Simulation summary

formula	space group	method	frequency of the lowest Γ-point optical mode (negative values denote imaginary frequencies) [cm⁻¹]
2H-CuGaO2	P63/mmc	MACE-MPA-0 (machine-learned potential)	46.88